Computed values

B2GP-PLYP-D3(BJ)//ωB97X-D3(BJ) gives gaseous BCl2(OH2) (name: aquadichloroboron) (remark: not checked against measurements) a vertical ionization energy of 7.33 eV, an adiabatic ionization energy of 5.62 eV, a vertical electron affinity of 0.13 eV, an adiabatic electron affinity (the anion is in loosely held pieces) of 1.54 eV and an anion vertical detachment energy (the anion is in loosely held pieces) of 2.57 eV.
PBE0-D3(BJ)//ωB97X-D3(BJ) predicts that gaseous HfCpMe2 (name: (cyclopentadienyl)dimethylhafnium) (remark: not checked against measurements) has a vertical ionization energy of 6.20 eV, an adiabatic ionization energy of 5.89 eV, a vertical electron affinity of 0.16 eV, an adiabatic electron affinity of 0.25 eV and an anion vertical detachment energy of 0.30 eV.
PBE0-D3(BJ)//ωB97X-D3(BJ) predicts that gaseous TaCl4(OtBu) (name: (tert-butoxo)tetrachlorotantalum) (remark: not checked against measurements) has a vertical ionization energy of 10.08 eV, an adiabatic ionization energy of 9.39 eV, a vertical electron affinity of 1.67 eV, an adiabatic electron affinity of 1.94 eV and an anion vertical detachment energy of 2.27 eV.
B2GP-PLYP-D3(BJ)//ωB97X-D3(BJ) gives gaseous WF2(NH2) (name: amidodifluorotungsten) (remark: not checked against measurements; a ground state's spin is unsure) a vertical ionization energy of 7.82 eV and an adiabatic ionization energy of 7.76 eV.
r2SCAN-D4//ωB97X-D3(BJ) gives gaseous HfF4(C2H4) (name: (ethylene)tetrafluorohafnium) (remark: not checked against measurements) a vertical ionization energy of 11.32 eV, an adiabatic ionization energy (the cation is in loosely held pieces) of 10.05 eV, an adiabatic electron affinity of 1.28 eV and an anion vertical detachment energy of 2.74 eV.
r2SCAN-D4//ωB97X-D3(BJ) gives gaseous SnMe4 (name: tetramethyltin) (remark: not checked against measurements) a vertical ionization energy of 9.16 eV and an adiabatic ionization energy of 8.38 eV.
B2GP-PLYP-D3(BJ)//ωB97X-D3(BJ) gives gaseous SeMe(NCO) (name: (isocyanato)(methyl)selenium) (remark: not checked against measurements) a vertical ionization energy of 8.63 eV, an adiabatic ionization energy of 8.48 eV, an adiabatic electron affinity of 1.31 eV and an anion vertical detachment energy of 3.34 eV.
B2GP-PLYP-D3(BJ)//ωB97X-D3(BJ) predicts that gaseous W(NMe2) (name: (dimethylamido)tungsten) (remark: not checked against measurements) has a vertical ionization energy of 6.45 eV, an adiabatic ionization energy of 6.41 eV, a vertical electron affinity of 0.08 eV and an adiabatic electron affinity of 0.27 eV.
B2GP-PLYP-D3(BJ)//ωB97X-D3(BJ) gives gaseous OsO2 (name: osmium dioxide) a vertical ionization energy of 10.05 eV.
PBE0-D3(BJ)//ωB97X-D3(BJ) gives gaseous RuHCl2 (name: dichlorohydridoruthenium) (remark: not checked against measurements) a vertical ionization energy of 9.88 eV, an adiabatic ionization energy of 9.65 eV, a vertical electron affinity of 2.28 eV, an adiabatic electron affinity of 2.43 eV and an anion vertical detachment energy of 2.60 eV.
r2SCAN-D4//ωB97X-D3(BJ) gives gaseous SiH3(CH2Ph) (name: (benzyl)silane) (remark: not checked against measurements) a vertical ionization energy of 8.46 eV and an adiabatic ionization energy of 8.15 eV.
ωB97M-V//ωB97X-D3(BJ) predicts that gaseous Mo(O)Et (name: ethyloxomolybdenum) (remark: not checked against measurements) has a vertical ionization energy of 7.24 eV and a vertical electron affinity of 0.69 eV.
r2SCAN-D4//ωB97X-D3(BJ) predicts that gaseous GaH2(NHtBu) (name: (tert-butylamido)dihydridogallium) (remark: this method's mean absolute error is over its lab check's limit) has a vertical ionization energy of 8.46 eV.
PBE0-D3(BJ)//ωB97X-D3(BJ) gives gaseous TiCpCl2 (name: dichloro(cyclopentadienyl)titanium) (remark: not checked against measurements) a vertical ionization energy of 7.85 eV, an adiabatic ionization energy of 7.73 eV, a vertical electron affinity of 1.13 eV, an adiabatic electron affinity of 1.44 eV and an anion vertical detachment energy of 1.73 eV.
r2SCAN-D4//ωB97X-D3(BJ) gives gaseous InHI2 (name: hydridodiiodoindium) (remark: not checked against measurements) a vertical ionization energy of 9.08 eV, an adiabatic ionization energy of 8.95 eV and an adiabatic electron affinity of 1.95 eV.
ωB97M-V//ωB97X-D3(BJ) predicts that gaseous MoHF2 (name: difluorohydridomolybdenum) (remark: not checked against measurements) has a vertical ionization energy of 9.39 eV, an adiabatic ionization energy of 9.03 eV, a vertical electron affinity of 0.84 eV, an adiabatic electron affinity of 1.33 eV and an anion vertical detachment energy of 2.05 eV.
CCSD(T)//ωB97X-D3(BJ) predicts that gaseous AlMe2(NH3) (name: amminedimethylaluminium) (remark: not checked against measurements) has a vertical ionization energy of 5.88 eV, an adiabatic ionization energy of 4.92 eV, an adiabatic electron affinity of 0.39 eV and an anion vertical detachment energy of 0.57 eV.
ωB97M-V//ωB97X-D3(BJ) gives gaseous Ir(C5Me5)(CO) (name: carbonyl(pentamethylcyclopentadienyl)iridium) (remark: not checked against measurements; a ground state's spin is unsure) a vertical ionization energy of 6.33 eV, an adiabatic ionization energy of 6.12 eV, a vertical electron affinity of 1.04 eV and an adiabatic electron affinity of 1.29 eV.
B2GP-PLYP-D3(BJ)//ωB97X-D3(BJ) predicts that gaseous OsH (name: osmium monohydride) (remark: not checked against measurements) has a vertical ionization energy of 8.23 eV and an adiabatic ionization energy of 8.24 eV.
PBE0-D3(BJ)//ωB97X-D3(BJ) predicts that gaseous Zr(CH2tBu)Cl3 (name: trichloro(neopentyl)zirconium) (remark: not checked against measurements) has a vertical ionization energy of 9.39 eV, an adiabatic ionization energy (the cation is rearranged) of 8.53 eV, a vertical electron affinity of 0.71 eV, an adiabatic electron affinity of 1.20 eV and an anion vertical detachment energy of 1.73 eV.
r2SCAN-D4//ωB97X-D3(BJ) gives gaseous SnF4(PMe3) (name: tetrafluoro(trimethylphosphine)tin) (remark: not checked against measurements) a vertical ionization energy of 10.05 eV, an adiabatic ionization energy of 8.79 eV, an adiabatic electron affinity of 1.32 eV and an anion vertical detachment energy of 2.56 eV.
PBE0-D3(BJ)//ωB97X-D3(BJ) predicts that gaseous RuCl3Br (name: bromotrichlororuthenium) (remark: not checked against measurements; a ground state's spin is unsure) has a vertical ionization energy of 9.35 eV, an adiabatic ionization energy of 9.30 eV, a vertical electron affinity of 2.94 eV and an adiabatic electron affinity of 4.06 eV.
r2SCAN-D4//ωB97X-D3(BJ) predicts that gaseous CH2Cl2 (name: dichloromethane) (remark: this method's mean absolute error is over its lab check's limit) has a vertical ionization energy of 10.84 eV.
PBE0-D3(BJ)//ωB97X-D3(BJ) gives gaseous C2H5I (name: iodoethane) a vertical ionization energy of 9.20 eV and an adiabatic ionization energy of 9.11 eV.
ωB97M-V//ωB97X-D3(BJ) predicts that gaseous Si(nBu)F2 (name: butyldifluorosilicon) (remark: not checked against measurements) has a vertical ionization energy of 8.33 eV, an adiabatic ionization energy of 6.84 eV, a vertical electron affinity of 1.00 eV and an anion vertical detachment energy of 2.27 eV.
r2SCAN-D4//ωB97X-D3(BJ) predicts that gaseous SnH2 (name: tin dihydride) (remark: not checked against measurements) has a vertical ionization energy of 8.88 eV, an adiabatic ionization energy (the cation is in loosely held pieces) of 7.81 eV, a vertical electron affinity of 1.30 eV, an adiabatic electron affinity of 1.35 eV and an anion vertical detachment energy of 1.33 eV.
B2GP-PLYP-D3(BJ)//ωB97X-D3(BJ) predicts that gaseous CoF(OH) (name: fluoro(hydroxo)cobalt) (remark: not checked against measurements; an electronic state is unsure; not a one-electron transition, so may not be a spectrum's first strong band) has a vertical ionization energy of 10.80 eV.
B2GP-PLYP-D3(BJ)//ωB97X-D3(BJ) predicts that gaseous SrF2 (name: strontium difluoride) (remark: not checked against measurements) has a vertical ionization energy of 11.42 eV, an adiabatic ionization energy of 10.58 eV, a vertical electron affinity of 0.67 eV, an adiabatic electron affinity of 0.74 eV and an anion vertical detachment energy of 0.87 eV.
B2GP-PLYP-D3(BJ)//ωB97X-D3(BJ) predicts that gaseous CCl4 (name: carbon tetrachloride) has a vertical ionization energy of 11.34 eV.
r2SCAN-D4//ωB97X-D3(BJ) gives gaseous PH2(OiPr) (name: isopropoxyphosphine) (remark: not checked against measurements) a vertical ionization energy of 9.45 eV and an adiabatic ionization energy of 8.32 eV.
ωB97M-V//ωB97X-D3(BJ) gives gaseous CFBr2 (name: dibromofluoromethyl radical) (remark: not checked against measurements) a vertical ionization energy of 8.77 eV, a vertical electron affinity of 0.92 eV, an adiabatic electron affinity of 2.34 eV and an anion vertical detachment energy of 3.49 eV.
CCSD(T)//ωB97X-D3(BJ) predicts that gaseous SnH3(SH) (name: trihydrido(sulfanyl)tin) (remark: not checked against measurements) has a vertical ionization energy of 9.63 eV, an adiabatic ionization energy of 9.29 eV, an adiabatic electron affinity of 0.26 eV and an anion vertical detachment energy of 1.59 eV.